Calculated properties

With GGA-PBE, we obtain for Ru3Ta2V (space group Cmmm) a density of 12.95 g/cc, an E_compound − E_competing phases of 16 meV per atom, a cohesive energy of 7.26 eV/atom and a Fermi-level density of states of 1.03 per eV per atom.
Calculations on NbTe4Tl3 (space group P63) with r2SCAN+rVV10 yield a net magnetization of 0.0 μ_B/atom.